{"formula": "NbCoNiAl", "sg": "F-43m", "case": "3 GPa", "xc": "HSE", "remark": "doubtful", "volume [Å³ per atom]": 13.2}
{"formula": "SrAg2GeS3Se", "sg": "P1", "xc": "r²SCAN", "bulk modulus [GPa]": 45}
{"formula": "LiHgN", "sg": "R3m", "xc": "DFT-LDA", "density of states within about 0.2 eV of the Fermi level [states/eV per atom]": 0.219}
{"formula": "W2AlRh", "sg": "Pmm2", "xc": "HSE", "formation energy [eV per atom]": -0.10}
{"formula": "Pb2Sn2HgS5", "sg": "Cm", "xc": "BEEF-vdW", "formation energy [eV per atom]": -0.46}
{"formula": "TiTaCo2Ge2", "sg": "P4mm", "case": "lattice fixed to that of TiTaV2Ge2", "xc": "DFT-LDA", "density of states within about 0.2 eV of the Fermi level [states/eV per atom]": 0.815, "largest spin moment on one atom [μB]": 0.002}
{"formula": "ZnSe", "sg": "P6222", "xc": "LDA (VWN)", "calculated band gap [eV]": 0.50, "expt.": "ZnSe (phase not stated): band gap 2.7 eV (300 K, direct; zincblende and wurtzite not distinguished)"}
{"formula": "BaSrAsI", "sg": "R3m", "xc": "optB88-vdW", "lowest optical phonon at the zone centre (negative if imaginary) [cm⁻¹]": 57.55}
{"formula": "Sc3CuO6", "sg": "P-1", "case": "-1.5% isotropic strain within the (010) plane", "xc": "GGA-PBEsol", "volume [Å³ per atom]": 10.4}
{"formula": "ordered Cd0.25Zn0.75S0.625Se0.375", "sg": "P3m1", "xc": "GGA-PBEsol", "volume [Å³ per atom]": 21.7}
{"formula": "MgSc2Pd3", "sg": "P4/mmm", "xc": "PET-OMat-S (machine-learned potential)", "shear modulus (Hill average) [GPa]": 32.51, "Young's modulus (Hill average) [GPa]": 87.85, "elastic constant C11 [GPa]": 125.5, "elastic constant C12 [GPa]": 87.95, "elastic constant C13 [GPa]": 85.34, "elastic constant C33 [GPa]": 118.6}
{"formula": "Li2CaTiO4", "sg": "I-42m", "xc": "PBEsol+DMFT", "largest lasting moment of a d shell in the paramagnet [μB]": 0.000, "largest instantaneous moment of a d shell [μB]": 1.216}